DFT results

Ca4IrRhAg2N2 in I4/mmm by PBEsol → formation energy -0.59 eV per atom
NbTa₃Na₄O₁₂ in Im-3m by vdW-DF2 (remark: doubtful) → hole mass (harmonic mean over directions) 1.743 m_e